Computed values

* one excess Al atom in methyl-terminated silicate glass (SiCOH) having 2 methyl groups per 3 Si atoms, in charge state +2, E_F = (E_VBM + E_CBM)/2, averaged over the most favourable site per cell: DD-PBE0 on r²SCAN geometries (remark: not checked against measurements; the glass is a bond-switching model) solution energy relative to a free Al atom -0.95 eV
* CCHCHCHC adsorbed on tetragonal MoSi2(110) with mixed Mo/Si termination: rev-vdW-DF2 total net Bader charge summed over the adsorbate atoms -3.32 e, adsorbate-induced work function change, one adsorbate per 1.25 nm² -0.09 eV, ω_max of the adsorbate (harmonic) 3035 cm-1
* In-Ga-Zn oxide (amorphous, 1:3:6 metal atomic ratio), Zn atom (bonded to 5 O at 1.95 to 2.36 Å), pristine, quenched model 2: HSE06 on r²SCAN geometries (remark: such values missed their lab check; a learned potential made the glass) C_Q(⁶⁷Zn) 18.6 MHz
* dissociation of adsorbed CH3F into CH3* and F* on Al-terminated RuAl(100): rev-vdW-DF2 (remark: this method missed its lab check; a structure isn't fully relaxed) intrinsic activation energy of the surface step, from the adsorbed reactant 0.32 eV, transition-state energy referenced to the vapor-phase reactant 0.02 eV
* the gas-phase reaction Si(OMe)3(OEt) → Si(OMe)3 + OEt: a collision-limit estimate on r²SCAN-D4//PBE0-D3(BJ) (remark: not checked against measurements) log₁₀ of the upper-bound high-pressure-limit rate coefficient in s⁻¹ at 200 °C -32.8, log₁₀ of the upper-bound high-pressure-limit rate coefficient in s⁻¹ at 300 °C -23.5, log₁₀ of the upper-bound high-pressure-limit rate coefficient in s⁻¹ at 400 °C -17.0
* pair of neutral Fe and Xe atoms in vacuum, lowest electronic state identified: scalar-relativistic r²SCAN energy of the second-lowest electron configuration found relative to the lowest at r = 1.3 Å 0.13 eV, energy of the second-lowest electron configuration found relative to the lowest at r = 1.4 Å 0.11 eV, energy of the second-lowest electron configuration found relative to the lowest at r = 1.5 Å 0.10 eV, energy of the second-lowest electron configuration found relative to the lowest at r = 1.6 Å 0.10 eV, energy of the second-lowest electron configuration found relative to the lowest at r = 1.8 Å 0.05 eV, energy of the second-lowest electron configuration found relative to the lowest at r = 2 Å 0.10 eV
* the aqueous cleavage of the Ge-O bond of Ge(OH)3-OSi(OH)3 (a cluster model of SiGe's oxide) by OH⁻, 3 further explicit waters, etchant at 1 mol/L, associative path: PBE0-D3(BJ)/SMD//B3LYP-D4 (remark: this method missed its lab check) ΔG‡ at 25 °C (maximum rise in G from the reactants or any prior minimum) 26.6 kJ/mol, log₁₀(k_TST/s⁻¹) per bond (25 °C, [etchant] = 1 M) 8.1
* a-InGaZnO4 (low density, 5.53 g/cc), H atom (neighbours Zn at 1.71 Å (which has 3 O), In at 2.15 Å (5 O); nearest O at 2.63 and 2.70 Å) at an O vacancy holding one H (charge -1; as H on metal; the missing O was bonded to 1 In, 1 Ga and 1 Zn; nearest metals Zn at 1.8 Å, In at 2.4 Å, Ga at 2.8 Å, In at 2.9 Å and Zn at 3.0 Å): r²SCAN (remark: such values missed their lab check, which had only other elements; a learned potential made the glass; metals trap two of the electrons, and in HSE06 such forms are almost never as stable as charge +1; includes a lasting rearrangement of the glass) ²H quadrupole coupling constant C_Q 0.049 MHz, asymmetry parameter η of the electric field gradient tensor 0.13
* an isolated pair of neutral Ga and Xe atoms, lowest electronic state found, head-on collision, by centre-of-mass energy: scalar-relativistic ωB97M-V (remark: not checked against measurements) distance of closest approach r_0 at E = 1 eV 2.505 Å, distance of closest approach r_0 at E = 3 eV 2.174 Å, distance of closest approach r_0 at E = 10 eV 1.807 Å, distance of closest approach r_0 at E = 30 eV 1.486 Å, distance of closest approach r_0 at E = 100 eV 1.155 Å, distance of closest approach r_0 at E = 300 eV 0.901 Å
* m-hafnium(IV) oxide, (Zr_Hf + H_i) complex, N↑ − N↓ equivalent to 1 μB at q = 0 and 0 μB at q = -1, higher-lying local minimum at q = 0: HISS (remark: one charge is never the lowest (negative U); such values missed their lab check) vertical optical emission energy, conduction band to defect, charge 0 before capture 1.18 eV, vertical photoionisation energy for electron release from charge state -1 5.20 eV
* interstitially incorporated Au in amorphous W2N, optimized from starting points in the largest free-volume pockets, avg. over sites: PBEsol on r²SCAN geometries (remark: the same calculation in r2SCAN missed its lab check; a learned potential made the glass; other atoms move most in some hops; the glass settled further at some sites; single hops understate the barrier to diffusion) lowest barrier for a single hop 2.33 eV, solution energy at the saddle point of the lowest-barrier hop, relative to bulk Au 2.47 eV
* silanol-terminated SiO2(101) in the α-cristobalite structure, α_OH = 4.9 OH/nm² (single silanols only), reaction O-Hf(C5H5)(NMe2)2* + H2O + H2O → O-Hf(C5H5)(NMe2)(OH)* + HNMe2 + H2O (co-reactant's ligand exchange; following O-H* + HfCp(NMe2)3 → O-Hf(C5H5)(NMe2)2* + HNMe2; the grafted Hf is bonded to one O of the surface), 1.63 nm² surface cell: ωB97M-V//r²SCAN+rVV10 (remark: not checked against measurements) co-adsorption energy of both molecules before reaction, negative if bound -0.56 eV, ΔE_rxn from the separated reactants to the separated products -0.50 eV, best-site reaction energy including product desorption, from separated reactants to separated products (best of the sites found) -0.61 eV, reaction energy to the adsorbed product state, referenced to the separated reactants, before desorption -1.49 eV, energy cost of releasing both volatile products from the surface into the gas phase 0.99 eV
* AlB2-type vanadium diboride (space group P6/mmm), r2SCAN-relaxed structure: HSE06 ballistic-limit conductance per cross-sectional area, current crossing the (0001) plane 1.15 ×10¹⁵ S/m², ballistic-limit conductance per cross-sectional area, current crossing the (10-10) plane 0.919 ×10¹⁵ S/m², ballistic-limit conductance per cross-sectional area, current crossing the (11-20) plane 0.918 ×10¹⁵ S/m², ballistic-limit conductance per cross-sectional area, current crossing the (10-11) plane 0.994 ×10¹⁵ S/m²
* amorphous oxide of In and Ga in the atomic ratio 2:1, Ga atom (with a share of the trapped electrons; neighbours O at 1.84, 1.91 and 1.95 Å; nearest metal In at 2.92 Å; 2.02 Å from the defect) at an O vacancy (charge 0; the missing O was bonded to 1 In and 2 Ga; nearest metals Ga at 2.0 Å, In at 2.1 Å, Ga at 2.3 Å, In at 2.4 Å and In at 3.2 Å): HSE06 ΔSCF on r²SCAN geometries (remark: not checked against measurements; a learned potential made the glass) Ga 2p binding energy relative to the average for gallium in the defect-free film -0.29 eV
* Si(110), with one F on each top Si atom, etch step (*Si)(*SiF)SiF2 + HF(g) → (*SiF)SiF3 + *SiH (HF breaking the Si-Si back bond; once the site has reacted with 1 F2), 1.25 nm² cell: HSE06-D3(BJ)//r²SCAN+rVV10 with a ωB97M-V cluster correction (remark: r2SCAN+rVV10 missed its lab check on barriers) ΔE‡ relative to the adsorbed reactants 1.34 eV, saddle-point energy relative to the separated-reactant asymptote 1.07 eV, backward barrier 3.11 eV
* N-covered Ir(211) surface (atomic N adlayer), surface cell area 1.09 nm²: r²SCAN+rVV10//rev-vdW-DF2 E_form per adsorbate (mean, 0.9 nm⁻², N2(g) reference) -0.77 eV, E_form per adsorbate (mean, 3.7 nm⁻², N2(g) reference) -0.50 eV, E_form per adsorbate (mean, 5.5 nm⁻², N2(g) reference) -0.31 eV, E_form per adsorbate (mean, 7.3 nm⁻², N2(g) reference) -0.13 eV, E_form per adsorbate (mean, 9.1 nm⁻², N2(g) reference) 0.01 eV
* cleavage of the Ge–O bond by aqueous OH⁻ in the Ge(OH)F2-OGe(OH)3 cluster model of GeO2, 3 added explicit waters, c(etchant) = 1 mol/L, along the associative path: ωB97M-V/SMD//B3LYP-D4 (remark: this method missed its lab check; in ωB97M-V/SMD it lies below a neighboring minimum, so is no barrier from that side) G_rel of the 1st TS (forming Ge–O bond, 25 °C, zero at separated reactants) -27.7 kJ/mol, Gibbs free energy of the second transition state (H transfer) relative to the separated reactants at 25 °C -19.2 kJ/mol, ΔG‡ of TS3 (step with 2 H transfers) with respect to the separated reactants at 25 °C -33.8 kJ/mol
* amorphous Al2O3 with 7.2 OH/nm², reaction O-H* + MoO2Cl2 → O-MoO2Cl* + HCl at a full inhibitor layer of tris(dimethylamino)(methyl)silane (bound by SiMe(NMe2)3 + H* → SiC5H15N2* + C2H7N; 1.8 per nm²), less one molecule per cell,, 1.11 nm² supercell: r²SCAN+rVV10 (remark: one patch of a glass that a learned potential made; other bonds change too; the slab has a lower form) reacting H···Cl separation at the transition state 1.52 Å, reacting Mo···O separation at the transition state 1.90 Å, reacting O···H separation at the transition state 1.25 Å, reacting Mo···Cl separation at the transition state 3.03 Å
* TS of the ligand exchange GaF3(g) + SiH2Cl2(g) → GaClF2(g) + SiH2ClF(g), S = 0 pathway: ωB97X-D3(BJ) forming Si–F bond length 1.83 Å, forming-bond Si-F Mayer BO 0.60
* β-Si3N4 (space group P63/m), Ge on N's site, charge -2, spin 1/2, on the N site with 3 Si at a mean 1.74 Å, about Cs symmetry, nucleus: Si with 3 N at 1.77 to 1.83 Å and 1 Ge at 2.19 Å, with the most spin: PBEsol on HSE06 geometries (remark: this charge is never the stable one) spin density integrated over the atom's Voronoi cell 0.289 electrons
* reaction Ti(CH3)2Cp2* → Ti(CH2)(CH3)Cp2* + H* on Si-terminated C49-TiSi2(021) (axes a < c < b): harmonic transition-state theory on optB88-vdW//rev-vdW-DF2 (remark: the same calculation in rev-vdW-DF2 missed its lab check on barriers) log10 of the forward rate constant in s⁻¹ at 200 °C 0.8, log10 of the forward rate constant in s⁻¹ at 300 °C 2.9, log10 of the forward rate constant in s⁻¹ at 400 °C 4.4, log10 of the reverse rate constant in s⁻¹ at 300 °C, per site at unit coverages -2.0, log10 of the fraction of gas-phase collisions with the surface that lead to reaction at 300 °C -4.4
* zinc-blende aluminum monophosphide, Ge_P defect, N_defect = 1e20 cm^-3, charge state -1, free-carrier scattering omitted: PBEsol (partly with r²SCAN force constants) + T-matrix and Boltzmann transport (remark: the same calculation in r2SCAN missed its lab check on dopants that give free carriers; the defect's scattering is probably a little low) average phonon-defect scattering rate at 1 THz due to force-constant changes only 0.025 ns⁻¹, average phonon-defect scattering rate at 1.5 THz due to force-constant changes only 0.14 ns⁻¹, average phonon-defect scattering rate at 2 THz due to force-constant changes only 0.58 ns⁻¹, average phonon-defect scattering rate at 3 THz due to force-constant changes only 18 ns⁻¹, average phonon-defect scattering rate at 4 THz due to force-constant changes only 56 ns⁻¹, average phonon-defect scattering rate at 6 THz due to force-constant changes only 38 ns⁻¹
* an O vacancy near the interface of amorphous HfO2 on amorphous In3GaZn2O8, 2.8 Å into the amorphous In3GaZn2O8 from interface 2, total charge +2, reaction: H in the O vacancy + H on a nearby anion → the vacancy + H2: HISS + transition-state theory with a kT/h prefactor (remark: one path at one site in one model; the reactants have a lower arrangement; not checked against measurements) order of magnitude, log10(k/s⁻¹), of the forward rate with zero-point vibrational energy correction at 125 °C 4.9, order of magnitude, log10(k/s⁻¹), of the forward rate with zero-point vibrational energy correction at 400 °C 8.4
* zinc-blende BP (space group F-43m), Cu on B's site: HSE06 (remark: less sure for a partly filled d or f shell; this method missed its lab check) trap level E_t − E_v (0/+1) 0.28 eV, trap depth E_c − E_t (0/+1) 1.68 eV, trap level E_t − E_v (-1/0) 0.75 eV, trap depth E_c − E_t (-1/0) 1.21 eV, trap level E_t − E_v (-2/-1) 1.53 eV, trap depth E_c − E_t (-2/-1) 0.43 eV
* 3C-carborundum, (O_C + V_C) complex, 3C polytype, charge +1, spin 1/2, about Cs symmetry, nucleus: C with 4 Si at 1.87 to 1.90 Å, 1.87 Å from the atom with the most spin, mean of 2 alike: DD-PBE0 on HSE06 geometries carbon-13 contact hyperfine coupling 24.6 MHz, ¹³C anisotropic hyperfine parameter b (A∥ = a + 2b) 5.67 MHz, spin density integrated over the atom's Voronoi cell 0.056 electrons
* dissociation of adsorbed CH3N(CH2)CHCHN(CH2)CH3 into adsorbed CH3N(CH2)CHCN(CH2)CH3 and an adsorbed H atom on Ni-terminated δ-Ni2Si(100) (axes b < a < c): RPBE//rev-vdW-DF2 (remark: not checked against measurements) Δ_rE for separately adsorbed species 0.97 eV
* reaction Al(iPr-amd)(CH3)* → Al(iPr-amd)* + CH3* on Al-terminated θ-CuAl2(001), iPr-amd: N,N'-diisopropylacetamidinate: optB88-vdW//rev-vdW-DF2 (remark: this method puts whole depositions too far uphill) Δ_rE for separately adsorbed species 0.18 eV
* EtI adsorbed on hydroxylated monoclinic ZrO2(-111), with 4.5 bridging OH per nm², 0.75 intact molecules per nm²: r²SCAN+rVV10 deformation energy of the substrate 0.06 eV, adsorbate distortion energy 0.00 eV, interaction energy of the deformed adsorbate and surface -0.81 eV, nonlocal dispersion component of E_ads -0.35 eV
* junction of two (111)-oriented face-centered cubic iridium crystals separated by 4 atomic planes of (110)-oriented body-centered cubic niobium, stack listed bottom to top, 6:5:6 surface unit cells, maximum strain 0.8%, twist between close-packed rows of successive crystals 19° then 19°, leads aligned: PBEsol+SOC + Landauer transport (remark: the same calculation in r2SCAN missed its lab check on sharp joins of pure metals; an idealized interface) resistance-area product 1.52 fΩ m², mean electron reflectivity 73.3 %, G/A (Landauer) 0.4822 ×10¹⁵ S/m²
* gas-phase reaction [Zn(OiPr)2]2 → 2 Zn(OiPr)2: PBE0-D3(BJ) (remark: not checked against measurements) reaction enthalpy for dissociation at 298 K 170.8 kJ/mol, ΔS of reaction at T = 298 K and p = 1 bar 201 J/(mol K)
* reaction MoH2Cp2* + H* → MoH2(Cp)* + CpH* on Mo(321): harmonic transition-state theory on RPBE//rev-vdW-DF2 (remark: only an estimate, as no saddle converged) log10 of the forward rate constant in s⁻¹ at 200 °C, per site at unit coverages -7.7, log10 of the forward rate constant in s⁻¹ at 300 °C, per site at unit coverages -4.2, log10 of the forward rate constant in s⁻¹ at 400 °C, per site at unit coverages -1.8, log10 of the reverse rate constant in s⁻¹ at 300 °C, per site at unit coverages -6.4
* W (space group Im-3m), in tension along [221], other stresses relaxed: r²SCAN relative change in volume ΔV/V_0 under 1% tensile strain 0.4 %, relative change in volume ΔV/V_0 under 2.5% tensile strain 1.1 %, relative change in volume ΔV/V_0 under 5% tensile strain 2.1 %, relative change in volume ΔV/V_0 under 7.5% tensile strain 3.2 %, relative change in volume ΔV/V_0 under 10% tensile strain 4.2 %, relative change in volume ΔV/V_0 under 12.5% tensile strain 5.3 %